crystal	symmetry	system	theory	remark	ΔEf [eV]
As4Ga6InSb3	P1, no. 1	Sb(As)^{0} (site 1 of 4), 28-atom host supercell, chemical potentials taken from the elemental phases	r2SCAN	-	0.43
ordered CdS0.4Se0.2Te0.4	Cm, no. 8	v(S)^{0} (site 1 of 2), 30-atom host supercell, chemical potentials taken from the elemental phases	N12	doubtful: it includes the strain energy of another functional's geometry	2.68
AlAuCu14	Amm2, no. 38	Au(Cu)^{0} (site 2 of 7), 48-atom host supercell, chemical potentials taken from the elemental phases	r2SCAN	-	0.01
Al4CoNi2Ti	P4/mmm, no. 123	Co(Al)^{0}, 32-atom host supercell, chemical potentials taken from the elemental phases	r2SCAN	-	1.04
MgCdO2	Pmmn	neutral O vacancy (next to 4 Cd and 2 Mg), 32-atom cell, from the pure elements	r2SCAN	-	3.98
P2SbSr4	I-42d, no. 122	v(P)^{0}, 28-atom host supercell, chemical potentials taken from the elemental phases	PBEsol	-	0.30
Ga5YZn	P4/mmm, no. 123	v(Zn)^{0}, 28-atom host supercell, chemical potentials taken from the elemental phases	HSE06	doubtful: it includes the strain energy of another functional's geometry	-0.22
HfMoN2	P-6m2	neutral N-on-Mo antisite, 32-atom cell, from the pure elements	MACE-MPA-0 (machine-learned potential)	-	0.17
Mg5Rh4Ga2	P-1	neutral Rh vacancy (11-fold site), 33-atom cell, from the pure elements	r2SCAN	-	1.90
C2N5Nb6W	P1, no. 1	N(C)^{0} (next to 6 Nb), 28-atom host supercell, chemical potentials taken from the elemental phases	LDA	doubtful: it includes the strain energy of another functional's geometry	-2.89
BiO5SrV	P-1, no. 2	Va(V)^{0}, 32-atom host supercell, chemical potentials taken from the elemental phases	r2SCAN	doubtful: two programs disagree under PBEsol	12.17
Cu9In2Sc	C2/m, no. 12	H(i)^{0}, 36-atom host supercell, chemical potentials taken from the elemental phases	PBEsol	-	0.03
Al2Gd2O7Sr	I4/mmm, no. 139	v(Al)^{0}, 48-atom host supercell, chemical potentials taken from the elemental phases	PBEsol	-	12.00
Ba3Sc2Cu2O5S2	I4/mmm	neutral O vacancy (site 1 of 2), 28-atom cell, from the pure elements	r²SCAN+rVV10	-	6.87
BNi6Si2	P31m, no. 157	Ni(Si)^{0}, 27-atom host supercell, chemical potentials taken from the elemental phases	r2SCAN	-	2.00
C7HfNb2Ta4	C2/m, no. 12	v(C)^{0} (next to 2 Hf, 1 Nb and 3 Ta), 28-atom host supercell, chemical potentials taken from the elemental phases	LDA	doubtful: it includes the strain energy of another functional's geometry	0.99
In3Al3P2As4	C222	neutral Al-on-In antisite (next to 2 As and 2 P), 24-atom cell, from the pure elements	PET-OMAD-S+D3(BJ) (machine-learned potential)	-	-0.48
Ir9NiRu2	P4/mmm, no. 123	v(Ni)^{0}, 48-atom host supercell, chemical potentials taken from the elemental phases	PET-OMat-S (machine-learned potential)	-	1.66
AsGa5InN5	Cm, no. 8	v(N)^{0} (site 4 of 5), 36-atom host supercell, chemical potentials taken from the elemental phases	HSE06	doubtful: it includes the strain energy of another functional's geometry	1.71
SnGe3Si	Cm	neutral Ge vacancy (next to 3 Si and 1 Sn), 30-atom cell, from the pure elements	PBEsol	doubtful: it relaxed to a cell whose proportions differ from the given one's by over 8%	1.27
ordered ZnS0.75Te0.25	Amm2, no. 38	Te(S)^{0} (site 2 of 2), 32-atom host supercell, chemical potentials taken from the elemental phases	r²SCAN+D3(BJ)-ATM+SOC	-	1.06
Br6Cs2HgSn	Fm-3m, no. 225	v(Sn)^{0}, 40-atom host supercell, chemical potentials taken from the elemental phases	LDA	doubtful	1.21
GaLaNPd	P4/nmm, no. 129	v(La)^{0}, 32-atom host supercell, chemical potentials taken from the elemental phases	r²SCAN+SOC	-	4.38
ordered In0.25Ga0.75P0.75Sb0.25	Pm, no. 6	Ga(In)^{0}, 32-atom host supercell, chemical potentials taken from the elemental phases	r²SCAN+rVV10	doubtful: it includes the strain energy of another functional's geometry	-0.37
CO3Zr8	C2/m, no. 12	C(i)^{0}, 36-atom host supercell, chemical potentials taken from the elemental phases	r²SCAN+SOC	doubtful: it includes the strain energy of another functional's geometry	-1.74
Ni2Te3V	P2_1/m, no. 11	Va(Ni)^{0} (8-fold site), 24-atom host supercell, chemical potentials taken from the elemental phases	LDA	doubtful: it includes the strain energy of another functional's geometry	0.68
Ge2Hf2Ta	P4/mbm, no. 127	v(Ta)^{0}, 30-atom host supercell, chemical potentials taken from the elemental phases	BLYP	doubtful: it includes the strain energy of another functional's geometry	1.52
SrLaGe4	I-4m2	neutral Sr-on-La antisite, 30-atom cell, from the pure elements	HSE06	doubtful: it includes the strain energy of another functional's geometry	0.80
Cu4Pd5W	P4/mmm, no. 123	W(Cu)^{0} (site 1 of 2), 40-atom host supercell, chemical potentials taken from the elemental phases	BEEF-vdW	doubtful: it includes the strain energy of another functional's geometry	1.23
Ba8Sb5Te	I-4, no. 82	v(Ba)^{0} (site 1 of 2), 28-atom host supercell, chemical potentials taken from the elemental phases	HSE06	doubtful: it includes the strain energy of another functional's geometry	4.13
As2AuBa2Ni	P-6m2, no. 187	Au(i)^{0}, 24-atom host supercell, chemical potentials taken from the elemental phases	r2SCAN	doubtful: two programs disagree under PBEsol	0.01
CuPt-type AgPd	-	Ag(Pd)^{0}, 32-site supercell, μ_Pd at the Pd-rich limit	r²SCAN+D3(BJ)-ATM+SOC	doubtful: it includes the strain energy of another functional's geometry	0.15